Simulation summary

InHHfF$_6$ (space group P1) by DFT (PBEsol) → electron band mass 0.78 m₀